Simulation summary

When erbium substituting for zinc (Er_Zn) in ZnInGaO4 in R3m, No. 160 (ordered model, q = +1, n_def = 1×10²⁰ cm⁻³, without phonon-carrier scattering) is calculated with HSE06 (partly with r2SCAN force constants) + T-matrix and Boltzmann transport (remark: the same calculation in r2SCAN missed its lab check on dopants that give free carriers; the real, disordered material conducts heat much less well), the mean phonon-defect scattering rate from the mass change alone (0.5 THz) is 0.012 ns⁻¹, the mean phonon-defect scattering rate from the mass change alone (1 THz) is 0.24 ns⁻¹, the mean phonon-defect scattering rate from the mass change alone (1.5 THz) is 1.9 ns⁻¹, the mean phonon-defect scattering rate from the mass change alone (2 THz) is 16 ns⁻¹, the mean phonon-defect scattering rate from the mass change alone (3 THz) is 40 ns⁻¹ and the mean phonon-defect scattering rate from the mass change alone (4 THz) is 46 ns⁻¹.